Simulation summary

1. orthorhombic V-Ir-Rh compound V$_{2}$IrRh (Cmmm), 1 + 1 superlattice: DFT-PBEsol incompressibility 277 GPa
2. NbMo5 (C2/m): DFT-PBEsol incompressibility 264 GPa
3. HfZrTi2Ge2 (P21/m), 2 + 2 superlattice: PET-OMAD-S (machine-learned potential) incompressibility 120 GPa
4. trigonal indium gallium arsenide (InGaAs$_{2}$) (P3m1), 2 + 2 superlattice: DFT-PBEsol incompressibility 60 GPa
5. tetragonal Hf-Zr-Mn-Fe compound Hf$_{2}$Zr$_{2}$MnFe$_{3}$ (P4/mmm), 4 + 4 superlattice: MACE-MPA-0 (machine-learned potential) incompressibility 139 GPa
6. tetragonal cobalt indium sulfide (Co$_{2}$InS$_{2}$) (I4/mmm): SevenNet-0 (machine-learned potential) incompressibility 44 GPa
7. orthorhombic Ti$_{6}$TeS (Amm2), 1 + 1 superlattice: PET-OMAD-S (machine-learned potential) incompressibility 127 GPa
8. Pd2Te (P63/mmc): DFT-r2SCAN incompressibility 119 GPa
9. YScN2 (P4/mmm), 1 + 1 superlattice: vdW-DF-cx incompressibility 176 GPa
10. TiNbAl2 (P4/mmm), 1 + 1 superlattice: BEEF-vdW incompressibility 131 GPa
11. tetragonal palladium platinum silicide (PdPtSi) (P4/mmm), 2 + 2 superlattice: PET-OMat-S (machine-learned potential) incompressibility 174 GPa
12. hexagonal Mn-Co compound Mn$_{3}$Co (P$\bar{6}$m2): MACE-MPA-0 (machine-learned potential) incompressibility 205 GPa